crystal & space group & method & result \\
\hline
K2LiAlH6 & Fm-3m & r2SCAN+rVV10 & theoretical minimum direct band gap 3.59 eV \\
CaHF & No. 216 & DFT-HSE06 & theoretical minimum direct band gap 6.61 eV \\
BaIn$_2$Br$_4$ & No. 59 & DFT-HSE06 & theoretical minimum direct band gap 2.16 eV \\
Pb$_2$ThO$_4$ & No. 164 & DFT-HSE06 & theoretical minimum direct band gap 3.80 eV; volumetric mass density 8.98 g/cm3; ΔE vs. competing phases 64 meV/atom \\
TlCuMgTe$_2$ & No. 119 & DFT-HSE06 & theoretical minimum direct band gap 2.17 eV \\
KAlHF$_3$ & No. 100 & DFT-HSE06 & theoretical minimum direct band gap 7.62 eV \\
K$_2$UO$_4$ & No. 55 & DFT-r2SCAN & theoretical minimum direct band gap 2.29 eV \\
Ba$_2$TiPoO$_6$ & No. 148 & DFT-HSE06 & theoretical minimum direct band gap 3.36 eV \\